DFT results

Q: What does GFN1-xTB (tight binding) give for Sn2Ge3Si3 (P3m1) (at 4 GPa)?
A: The lowest optical-branch frequency at the BZ center (negative for an imaginary mode) is 12.94 cm^-1.

Q: What does DFT (PBE) give for Sc$_{3}$AlN$_{4}$ (C2/m, #12) (+6.75% [100]/[010] shear strain)?
A: The lowest optical-branch frequency at the BZ center (negative for an imaginary mode) is 150.7 cm^-1.

Task: estimate the DFT-LDA result for HfSi (Cmmm, #65) (using the TiSi cell parameters).
Answer: lowest optical-branch frequency at the BZ center (negative for an imaginary mode) 179.7 cm^-1

Q: What does DFT-LDA give for a nanosheet of InTe (using the InSe cell parameters)?
A: The lowest optical-branch frequency at the BZ center (negative for an imaginary mode) is 30.67 cm^-1.